{"compound": "hydroxylated anatase TiO2(001), with 4.7 terminal OH per nm²", "system": "Ti atom (in I3Ti; bonded to 3 I, and to 2 O of the surface) of the adsorbed product of the step O-H* + TiI4 → O-TiI3* + HI, coverage 0.78 per nm²", "method": "HSE06 ΔSCF on r2SCAN+rVV10 geometries", "remark": "its lab check passed, but had no case like this; the real surface's full reconstruction is left out; its calibration, in a metal, may not carry over; the product may have lower forms; less sure for a transition metal in a compound", "Ti 2p3/2 binding energy (referenced to the vacuum level of the adsorbate-free surface, calibrated to one measured line) [eV]": 462.38}